First-principles data

formula & space group & system & theory & remark & result \\
\hline
cotunnite HfO2 & Pnma & point defect Gd_Hf, 25% Gd-doped & WC & - & total magnetic moment per cell 6 Bohr magnetons; maximum local spin moment 6.836 Bohr magnetons \\
Ga5Al2N5P2 & P1 & point defect Vac_Al[0] (4-fold site), 28 atoms per supercell & hybrid DFT (HSE06) & doubtful & total magnetic moment per cell 0.000 Bohr magnetons; maximum local spin moment 0.000 Bohr magnetons \\
Mg6VZnO8 & P4/mmm & point defect Va_O[0] (next to 5 Mg and 1 V), 32 atoms per supercell & r²SCAN+D3(BJ)-ATM & - & total magnetic moment per cell 6 Bohr magnetons; maximum local spin moment 2.355 Bohr magnetons \\
PbVAsO6 & P312 & neutral native vanadium interstitial, 27 atoms per supercell & DFT-PBEsol & - & total magnetic moment per cell 5 Bohr magnetons; maximum local spin moment 1.537 Bohr magnetons \\
CrMoF6 & R-3 & point defect Vac_Mo[0], 32 atoms per supercell & r²SCAN+rVV10 & - & total magnetic moment per cell 18 Bohr magnetons; maximum local spin moment 2.604 Bohr magnetons \\
Ca2MgO3 & P-3m1 & As substituting for O (next to 3 Ca and 3 Mg), 1 in 12 & optB86b-vdW & - & total magnetic moment per cell 0.998 Bohr magnetons; maximum local spin moment 0.301 Bohr magnetons \\
CN5H4Cl & Cc & point defect Te_Cl, sublattice concentration 1/4 & DFT-PBEsol & - & total magnetic moment per cell 1 Bohr magnetons; maximum local spin moment 0.152 Bohr magnetons \\
Ba3SrTa2O9 & P-3m1 & point defect C_O (6-fold site), 3.7% C-doped & MGGAC & - & total magnetic moment per cell 2.005 Bohr magnetons \\
Al5N3O3 & Pmm2 & point defect P_O (2-fold site), sublattice concentration 1/12 & r²SCAN+D3(BJ) & - & total magnetic moment per cell 1 Bohr magnetons; maximum local spin moment 0.427 Bohr magnetons \\
H4MnO2Br2 & C2/m & point defect Vac_H[0], 36 atoms per supercell & DFT (r2SCAN) & not the ground state & total magnetic moment per cell 19 Bohr magnetons; maximum local spin moment 4.533 Bohr magnetons \\
TiN3Cl3 & P-1 & point defect Vac_Ti[0], 28 atoms per supercell & DFT (LDA) & doubtful: the moment doesn't fit the electron count, so bands are partly filled on this k-mesh & total magnetic moment per cell 0.986 Bohr magnetons; maximum local spin moment 0.292 Bohr magnetons \\
MnFeSi4 & P4/mmm & Pb substituting for Si (next to 4 Mn and 1 Si), 1 in 36 & WC & doubtful & total magnetic moment per cell 5.549 Bohr magnetons \\
Sr6Sn2O & P21/c & neutral Sr vacancy (site 3 of 3), 36-atom cell & DFT (r2SCAN) & doubtful & total magnetic moment per cell 2 Bohr magnetons \\
HfVF6 & Fm-3m & Cr substituting for V, 1 in 4 & r²SCAN+rVV10 & - & total magnetic moment per cell 13 Bohr magnetons; maximum local spin moment 3.421 Bohr magnetons \\
TiSn2PtSe8 & P3m1 & neutral Sn vacancy (site 2 of 2), 36-atom cell & rVV10 & doubtful: the moment doesn't fit the electron count, so bands are partly filled on this k-mesh & total magnetic moment per cell 1.12 Bohr magnetons; maximum local spin moment 0.158 Bohr magnetons \\
AuAlS2 & P2/c & point defect Vac_Al[0], 32 atoms per supercell & DFT (r2SCAN) & doubtful: the moment doesn't fit the electron count, so bands are partly filled on this k-mesh & total magnetic moment per cell 1.744 Bohr magnetons; maximum local spin moment 0.305 Bohr magnetons \\
NaMoTl2F6 & Fm-3m & point defect Zn_Tl, sublattice concentration 1/8 & DFT-PBEsol & - & total magnetic moment per cell 11 Bohr magnetons; maximum local spin moment 1.717 Bohr magnetons \\
stannite-type Cu2HgSnTe4 & - & point defect W_Sn, sublattice concentration 1/4 & DFT-PBEsol & doubtful: the moment doesn't fit the electron count, so bands are partly filled on this k-mesh & total magnetic moment per cell 0.519 Bohr magnetons; maximum local spin moment 0.371 Bohr magnetons \\
NbVO5 & Pnma & point defect Br_O (site 3 of 4), sublattice concentration 1/20 & mBEEF & - & total magnetic moment per cell 0.917 Bohr magnetons; maximum local spin moment 0.184 Bohr magnetons \\
Co2NiCu3Al6 & Cm & Pd substituting for Cu (site 2 of 3), 1 in 9 & BEEF-vdW & doubtful & total magnetic moment per cell 1.693 Bohr magnetons; maximum local spin moment 0.360 Bohr magnetons \\
Bi4Ge3O12 & I-43d & point defect In_Ge, sublattice concentration 1/6 & DFT-PBEsol & - & total magnetic moment per cell 1 Bohr magnetons; maximum local spin moment 0.060 Bohr magnetons \\
Cs4AuHCl2 & P2/m & point defect O_Cl (site 1 of 2), sublattice concentration 1/8 & DFT-PBEsol & - & total magnetic moment per cell 1 Bohr magnetons; maximum local spin moment 0.593 Bohr magnetons \\
SrSnS3 & R-3 & point defect Sb_Sn, sublattice concentration 1/6 & r²SCAN+D3(BJ) & - & total magnetic moment per cell 1 Bohr magnetons; maximum local spin moment 0.160 Bohr magnetons \\
ordered Mg0.75Hg0.25S & Pmn2_1 & point defect As_S (site 1 of 3), sublattice concentration 1/16 & DFT-PBEsol & - & total magnetic moment per cell 1 Bohr magnetons; maximum local spin moment 0.358 Bohr magnetons \\
Mo2STe3 & P-6m2 & neutral Mo vacancy (site 2 of 3), 36-atom cell & r²SCAN+rVV10 & doubtful & total magnetic moment per cell 0.429 Bohr magnetons; maximum local spin moment 0.046 Bohr magnetons \\
Cd4Hg2Se3Te3 & P3m1 & point defect Au_Hg (next to 1 Se and 3 Te), sublattice concentration 1/6 & DFT (r2SCAN) & doubtful: the moment doesn't fit the electron count, so bands are partly filled on this k-mesh & total magnetic moment per cell 0.556 Bohr magnetons; maximum local spin moment 0.078 Bohr magnetons \\
PNF2 & Cmc2_1 & point defect Ge_P, sublattice concentration 1/8 & r²SCAN+D3(BJ) & - & total magnetic moment per cell 1 Bohr magnetons; maximum local spin moment 0.538 Bohr magnetons \\
Cs2AuBi & Cmcm & point defect Vac_Cs[0], 32 atoms per supercell & r²SCAN+D3(BJ)-ATM & - & total magnetic moment per cell 0.970 Bohr magnetons; maximum local spin moment 0.077 Bohr magnetons \\
K6InTe4Cl & P6_3mc & point defect Sb_Te (4-fold site), sublattice concentration 1/8 & DFT (r2SCAN) & - & total magnetic moment per cell 1 Bohr magnetons; maximum local spin moment 0.377 Bohr magnetons \\
Cd2Zn2SeTe3 & P3m1 & Sb substituting for Te (site 2 of 3), 1 in 12 & HSEsol & doubtful & total magnetic moment per cell 0.000 Bohr magnetons; maximum local spin moment 0.000 Bohr magnetons \\
NaLa2TaO6 & R3 & point defect Na_La[0] (site 1 of 2), 30 atoms per supercell & vdW-DF-cx & - & total magnetic moment per cell 2 Bohr magnetons \\
orthorhombic LaGaO3 & Pnma & point defect Se_Ga, sublattice concentration 1/8 & r²SCAN+D4 & - & total magnetic moment per cell 1 Bohr magnetons; maximum local spin moment 0.313 Bohr magnetons \\